Calculations on YScCu2Te4 (P2/m) with r²SCAN yield an E_form of -1.0 eV per atom.
With MGGAC, we obtain for Hf2VS4Se2 (Cm) an average DOS within approximately ±0.2 eV of the Fermi level of 0.160 states/eV per atom, a near-EF spin polarization of 78.29 % and a highest spin moment of any atom of 1.223 Bohr magnetons.
Calculations on Mg4Cu2S5O (C2/m) with PBEsol yield a cell volume per atom of 17 Å³/atom.
With PBEsol, we obtain for W3Pd2 (I4/mmm) (lattice parameters set to Nb3Pd2 values) an average DOS within approximately ±0.2 eV of the Fermi level of 0.798 states/eV per atom.
With PET-OMat-S (machine-learned potential), we obtain for In3AlSb4 (Amm2) a configurational energy (I-42m ordering taken as zero) of 7.198 meV per atom.
With DD-r²SCANH, we obtain for orthorhombic cesium lead tribromide (uniaxial strain ∥ [001]: +1%) a theoretical VBM–CBM gap of 4.7 eV.
Calculations on MgGaSiN3 (Cc) ((001)-plane biaxial strain: +2%) with r²SCAN yield a hole effective mass (harmonic mean over directions) of 1.295 m_e, an elastic strain energy of 10.53 meV per atom and an average in-plane stress (tensile positive) of 7.762 GPa.
Calculations on NaGaW2O8 (P-3m1) with PBEsol yield an E_form of -2.1 eV per atom.
With PBEsol, we obtain for Sr4In2C (I4_1/amd) an average DOS within approximately ±0.4 eV of the Fermi level of 0.917 states/eV per atom.
Calculations on PdNi8CuSn2 (P3m1) with r²SCAN+rVV10 yield an E_form of 0.0 eV per atom.
Calculations on Ca2CrAs3 (P-1) with PBEsol yield an average DOS within approximately ±0.4 eV of the Fermi level of 0.493 states/eV per atom, a Hill shear modulus of 24.70 GPa, an isotropic Young's modulus in the Voigt–Reuss–Hill (VRH) scheme of 63.74 GPa, a VRH Poisson's ratio of 0.290, a longitudinal sound velocity vl (polycrystalline) of 4.266 km/s and a transverse elastic wave velocity in the polycrystal of 2.320 km/s.
With PET-OMat-S (machine-learned potential), we obtain for AgZr3C2 (P63/mmc) a Hill shear modulus of 64.21 GPa, an isotropic Young's modulus in the Voigt–Reuss–Hill (VRH) scheme of 165.4 GPa, a C11 of 261.1 GPa, a C12 of 83.19 GPa, a C13 of 75.34 GPa and a C33 of 192.9 GPa.
With r²SCANh, we obtain for Cs2LiNF6 (Fm-3m) (at 6 GPa) a cell volume per atom of 13 Å³/atom.
Calculations on H2TaNbO6 (R3) with r²SCAN yield a mass per unit volume of 6.878 g/cm^3, a mean nearest-neighbour distance of 1.551 angstrom, a lattice parameter along the a axis of 4.652 angstrom, a c-axis lattice parameter of 14.37 angstrom and an average of the 6 shortest interatomic distances from the H site of 2.163 angstrom.
Calculations on Pb7Se3Te4 (R-3m) (uniaxial strain ∥ [0001]: +1.6%) with HSE06 yield a theoretical VBM–CBM gap of 0.9 eV.
With r²SCAN+SOC, we obtain for Pd6Si (P4/mmm) (at 2 gigapascals) a cell volume per atom of 15 Å³/atom.
Calculations on BaSr2MgP2O (I4mm) with TASK yield a hole effective mass (harmonic mean over directions) of 0.609 m_e.
With r²SCANh, we obtain for Mg2HgZnS4 (I-42m) (+0.75% shear deformation between [100] and [001]) a theoretical minimum direct energy gap of 2.789 eV.
Calculations on CSe2 (carbon diselenide) (P4_2/mnm) with SOGGA yield a conduction-band effective mass of 1.24 m_e.
With r²SCAN, we obtain for K2Li2HfS4 (C2/m) (+2.25% shear deformation between [010] and [001]) (remark: doubtful) a conduction-band effective mass of 0.55 m_e.
With r²SCAN, we obtain for Zr3Bi2As (Cmcm) (lattice parameters set to Zr3Bi2Sb values) a mean nearest-neighbour distance of 2.871 angstrom and an average of the 7 shortest interatomic distances from the As site of 2.913 angstrom.
With r²SCANh, we obtain for InGaAl3Sb5 (Cm) (+1.6% equibiaxial strain in (001), other strain components zero) a theoretical minimum direct energy gap of 1.249 eV.
With SCAN+rVV10, we obtain for InGaMgO4 (R3m) an E_form of -2.3 eV per atom.
Calculations on Ni2SSe (P-4m2) with SevenNet-0 (machine-learned potential) yield an E_form of -0.4 eV per atom.